Computed values

| Crystal | Symmetry | Case | Theory | Calculated bandgap energy [eV] |
|---|---|---|---|---|
| Hf2Pd3Ag | P4mm | - | DFT-HSE06 | 0.0 |
| Au2SrB2 | Fddd | same cell size and shape as SrIr2B2 | DFT-r2SCAN | 0.0 |
| C26H16O2 | P21/c | pressurized to 0.5 GPa | DFT (LDA) | 1.9 |
| ZnIr2YLa | Pmmn | pressurized to 3 GPa | BEEF-vdW | 0.0 |